r²SCAN run on Zr₃Hf₂N₄ (space group C2/m, #12) finished: net spin moment = 0.00 μB/atom
HSE06 run on zinc-blende magnesium selenide finished: net spin moment = 0.00 μB/atom
r2SCAN+rVV10 run on InLa₅Te₄ (space group I4/m, #87) finished: net spin moment = 0.00 μB/atom
HSEsol run on BiGa₂P (space group I4̄2d, #122) finished: net spin moment = 0.00 μB/atom
r²SCAN run on Pt₂BiO₄ (space group P1̄, #2) (remark: the magnetic order is undecided) finished: net spin moment = 0.00 μB/atom
r2SCAN+rVV10 run on KEuAsSe3 (space group P21/c) (remark: the magnetic order is undecided) finished: net spin moment = 1.17 μB/atom
r²SCAN run on Al₁₂Si (space group Im3̄, #204) finished: net spin moment = 0.00 μB/atom
revTPSS run on PdMg (space group P4/mmm, #123) finished: net spin moment = 0.00 μB/atom
HSE06 run on TiCr₂O₅ (space group C2/c, #15) finished: net spin moment = 0.00 μB/atom
r²SCAN run on La₃SbO₇ (space group Cmcm, #63) finished: net spin moment = 0.00 μB/atom
r2SCAN+rVV10 run on Ba₃ZnB₅O₁₀(PO₄) (BZBP) (space group Pmn2₁, #31) finished: net spin moment = 0.00 μB/atom
r²SCAN run on Cu3TeS3Cl (space group R3m) finished: net spin moment = 0.00 μB/atom
r²SCAN run on Ga₄Co₅Mn (space group R3̄m, #166) (remark: the magnetic order is undecided) finished: net spin moment = 0.00 μB/atom
r2SCAN+rVV10 run on MnSeO₃ (manganese selenite) (space group Pnma, #62) finished: net spin moment = 0.00 μB/atom
r²SCAN run on Al₅CuW₂ (space group P4̄m2, #115) finished: net spin moment = 0.00 μB/atom
r²SCAN run on TaNi15Si24 (space group P3m1) finished: net spin moment = 0.00 μB/atom
r²SCAN run on CuVTi (space group P4/nmm, #129) finished: net spin moment = 0.00 μB/atom
r2SCAN+D4 run on GaSb₂₄As₇S₄₈ (space group Cm, #8) finished: net spin moment = 0.00 μB/atom
r²SCAN run on tetragonal yttrium dicarbide finished: net spin moment = 0.00 μB/atom
PBEsol run on Rh₄₈W₁₅Y (space group Fmm2, #42) finished: net spin moment = 0.00 μB/atom
r2SCANh run on Mo₇WSc₁₆O₄₈ (space group Fmmm, #69) finished: net spin moment = 0.00 μB/atom
r2SCAN+rVV10 run on tetragonal Pt₂LaGe₂ finished: net spin moment = 0.00 μB/atom
r²SCAN run on Mg₇Ag₁₆CaGe₈O₃₂ (space group I4̄, #82) finished: net spin moment = 0.00 μB/atom
HSEsol run on LiAg7Mg16Al8Te32 (space group I-42m) finished: net spin moment = 0.00 μB/atom
r²SCAN run on Ti₂ON₂ (space group P1, #1) finished: net spin moment = 0.00 μB/atom
r2SCAN+rVV10 run on Sn₃NaAs₃ (space group Pmc2₁, #26) finished: net spin moment = 0.00 μB/atom
r2SCAN+rVV10 run on HfTiO₄ (hafnium titanate) (space group P2/c, #13) finished: net spin moment = 0.00 μB/atom
r²SCAN run on Ni₃ThSi₂ (space group C2/m, #12) (remark: the magnetic order is undecided) finished: net spin moment = 0.00 μB/atom
r²SCAN run on CdAu4Ge2S7 (space group Cc) finished: net spin moment = 0.00 μB/atom
r²SCAN run on Au₃Mg₂Sc (space group P3̄m1, #164) finished: net spin moment = 0.00 μB/atom
r²SCAN run on SrGa₂ (strontium digallide) (space group P6/mmm, #191) finished: net spin moment = 0.00 μB/atom
PBEsol run on CuPSe (space group Pnma, #62) finished: net spin moment = 0.00 μB/atom